Simulation summary

hybrid DFT (HSE06) run on tetragonal (P42/nmc) ZrO2 with C on 1.56% of the anion sites and compensating vacancies on 1.56% of the O sites, stress-free, Zr32CO62 cell (remark: the same calculation in r2SCAN+rVV10 missed its lab check) finished: mean static permittivity (at fixed strain) = 48.7, lowest principal static permittivity (at fixed strain) = 19.4, middle principal static permittivity (at fixed strain) = 61.5, highest principal static permittivity (at fixed strain) = 65.1
DFT (LDA) run on polar orthorhombic (Pca21) Hf0.5Zr0.5O2 with S on 1.56% of the anion sites, stress-free, one quasi-random Hf16Zr16O63S cell finished: mean static permittivity (at fixed strain) = 23.1, static permittivity along the long axis a (at fixed strain) = 20.6, static permittivity along b (at fixed strain) = 25.5, static permittivity along the polar axis c (at fixed strain) = 23.2
hybrid DFT (HSE06) run on monoclinic Hf0.5Zr0.5O2, space group P21/c, doped with praseodymium (12.5% of cation sites) and containing 3.12% compensating oxygen vacancies, stress-free, one quasi-random Hf14Zr14Pr4O62 cell finished: mean static permittivity (at fixed strain) = 18.9, lowest principal static permittivity (at fixed strain) = 16.4, middle principal static permittivity (at fixed strain) = 19.3, highest principal static permittivity (at fixed strain) = 20.9
DFT (LDA) run on Mg-Nb co-doped m-Hf0.5Zr0.5O2 (P21/c), 6.25 cat% Mg and 12.5 cat% Nb, stress-free, one quasi-random Hf13Zr13Nb4Mg2O64 cell finished: mean static permittivity (at fixed strain) = 19.6, lowest principal static permittivity (at fixed strain) = 16.0, middle principal static permittivity (at fixed strain) = 20.4, highest principal static permittivity (at fixed strain) = 22.5